Simulation summary

1. Ta5V (P4/mmm): r²SCAN average volume per atom 17 A^3/atom